DFT results

the 180° domain wall on (010) in polar orthorhombic (Pca21) Hf0.5Zr0.5O2 (with the tetragonal pattern reversed and the polar layers in register, which is locally Pbca, cations ordered in planes that alternate along c, at -3% biaxial strain across the polar axis) was studied in r2SCAN+rVV10 (remark: not checked against measurements), where its wall energy equals -90.6 mJ/m², its barrier for the whole wall to move one step (with oxygen staying in its cation tetrahedron) equals 423.4 mJ/m², its field that removes the barrier for the whole wall to move at 0 K (with oxygen staying in its cation tetrahedron) equals 25 MV/cm, its change in polarization across the wall (with oxygen staying in its cation tetrahedron) equals 127.5 μC/cm² and its expansion across the wall equals -4 pm.